Calculated properties

formula & functional & remark & result \\
\hline
SiHBr$_{2}$ adspecies on the Si termination of Mo$_{5}$Si$_{3}$(110) & rev-vdW-DF2 & - & smallest bond length between Si of the adsorbate and Mo of the surface 2.43 Å; smallest bond length between H of the adsorbate and Mo of the surface 1.82 Å; adsorbate Br–Si bond length 2.27 Å; adsorbate Si–H bond length 1.64 Å \\
cyclo[CH(SiH$_{3}$)CHCHCHCH]* on Mo/Si-terminated MoSi$_{2}$ (110) (tetragonal phase) & rev-vdW-DF2 & some starts fell apart, so it may be short-lived & smallest bond length between Si of the adsorbate and Mo of the surface 2.63 Å; smallest bond length between H of the adsorbate and Mo of the surface 1.77 Å; smallest bond length between C of the adsorbate and Si of the surface 1.92 Å; smallest bond length between C of the adsorbate and Mo of the surface 2.32 Å; max. Si-H bond length (adsorbate) 1.77 Å; adsorbate Si–C bond length 1.92 Å \\